DFT results

We ran Stillinger-Weber (force field) on wurtzite CdS [P63mc] (-2.4% biaxial strain in the (11-20) plane) and found that its strain energy is 12.24 meV/atom and its average in-plane stress (tensile positive) is -3.361 GPa. We ran PET-OMat-S (machine-learned potential) on YScTa2O8 [P2] (-0.75% biaxial strain in the (010) plane) and found that its strain energy is 1.335 meV/atom and its average in-plane stress (tensile positive) is -2.285 GPa. When cubic perovskite BaRuO3 [Pm-3m] (+0.75% shear strain between [110] and [001]) is calculated with GGA-PBE (remark: doubtful), the strain energy is 0.205 meV/atom and the σ_shear is 0.646 GPa. When MgZn4O5 (magnesium zinc oxide) [Imm2] (+2.4% uniaxial strain along [010], other dimensions held) is calculated with r²SCAN, the strain energy is 4.417 meV/atom and the uniaxial tensile stress (negative in compression) is 5.154 GPa. When willemite-II Si3N4 (-4.5% biaxial strain in the (110) plane) is calculated with PET-OMAD-S+D3(BJ) (machine-learned potential), the strain energy is 71.11 meV/atom and the average in-plane stress (tensile positive) is -28.60 GPa. We ran SevenNet-l3i5 (machine-learned potential) on TiSn3S4Se4 [C2/m] (+3% biaxial strain in the (010) plane) and found that its strain energy is 7.779 meV/atom and its average in-plane stress (tensile positive) is 1.579 GPa. We ran MACE-MPA-0 (machine-learned potential) on half-Heusler LuNiSb (+3.6% biaxial strain in the (111) plane) and found that its strain energy is 29.56 meV/atom and its average in-plane stress (tensile positive) is 6.037 GPa. We ran PET-OMat-S (machine-learned potential) on the Fe-Ga-Al compound Fe2Ga3Al3 [P2/m] (+1.5% biaxial strain in the (001) plane, other dimensions held) and found that its strain energy is 5.352 meV/atom and its average in-plane stress (tensile positive) is 3.503 GPa. We ran CHGNet 0.3.0 (machine-learned potential) on Ti6CN5 [P2/m] (+0.8% biaxial strain in the (001) plane) and found that its strain energy is 1.111 meV/atom and its average in-plane stress (tensile positive) is 2.294 GPa. We ran PET-OMat-S (machine-learned potential) on Hf3TiO8 (hafnium titanium oxide) [Immm] (+1.5% uniaxial strain along [100]) and found that its strain energy is 3.152 meV/atom and its uniaxial tensile stress (negative in compression) is 5.453 GPa. We ran r2SCAN+D3(BJ) on ZnTe (zinc telluride) (+2% biaxial strain in the (001) plane, other dimensions held) and found that its strain energy is 7.708 meV/atom and its average in-plane stress (tensile positive) is 2.074 GPa. When LaYAl2O6 [I-42m] (-4.5% uniaxial strain along [001], other dimensions held) is calculated with MACE-MPA-0 (machine-learned potential), the strain energy is 26.82 meV/atom and the uniaxial tensile stress (negative in compression) is -18.78 GPa. We ran PET-OMat-S (machine-learned potential) on AuAg2CuIn12 [Pmm2] (-0.8% biaxial strain in the (100) plane) and found that its strain energy is 0.287 meV/atom and its average in-plane stress (tensile positive) is -0.227 GPa. We ran PET-MAD-S 1.6 (machine-learned potential) on Ba2SnPbO6 (barium tin lead oxide) [P4/mmm] (-2% biaxial strain in the (100) plane) and found that its strain energy is 11.73 meV/atom and its average in-plane stress (tensile positive) is -6.481 GPa. We ran RPBE on zinc-blende CuCl [F-43m] (-1% uniaxial strain along [001]) and found that its strain energy is 0.135 meV/atom and its uniaxial tensile stress (negative in compression) is -0.165 GPa. We ran PBE+rVV10L on FeNbSe4 [Cm] (+1% biaxial strain in the (100) plane) (remark: doubtful: it includes the strain energy of another functional's geometry) and found that its strain energy is -2.208 meV/atom. We ran rev-vdW-DF2 on Sn2SSe [Amm2] (-0.5% biaxial strain in the (001) plane) and found that its strain energy is 0.554 meV/atom and its average in-plane stress (tensile positive) is -0.642 GPa. We ran DFT-LDA on the W-Mo compound WMo2 [P-3m1] (-1% biaxial strain in the (0001) plane) (remark: doubtful) and found that its strain energy is 4.348 meV/atom. When BaSrZr2O6 [P4/mmm] (+0.75% biaxial strain in the (001) plane) is calculated with PET-MAD-S 1.6 (machine-learned potential), the strain energy is 1.818 meV/atom and the average in-plane stress (tensile positive) is 2.614 GPa. When WMoS3Se [P3m1] (-3% uniaxial strain along [1-100]) is calculated with PET-OMat-S+D3(BJ) (machine-learned potential), the strain energy is 10.88 meV/atom and the uniaxial tensile stress (negative in compression) is -6.475 GPa. When half-Heusler TiNiSn (+2.25% biaxial strain in the (001) plane) is calculated with DFT-LDA, the strain energy is 13.29 meV/atom and the average in-plane stress (tensile positive) is 6.083 GPa. When GaAl4P3As2 [Imm2] (+2% biaxial strain in the (001) plane) is calculated with GFN1-xTB (tight binding), the strain energy is 4.937 meV/atom and the average in-plane stress (tensile positive) is 1.779 GPa. When enargite-type Cu3PSe4 (+1% biaxial strain in the (100) plane) is calculated with PET-OMAD-S (machine-learned potential), the strain energy is 1.479 meV/atom and the average in-plane stress (tensile positive) is 1.163 GPa. We ran GGA-PBE on Cd3Zn3C2Te2 [Cmm2] (+3.6% biaxial strain in the (001) plane) and found that its strain energy is 17.02 meV/atom and its average in-plane stress (tensile positive) is 3.429 GPa.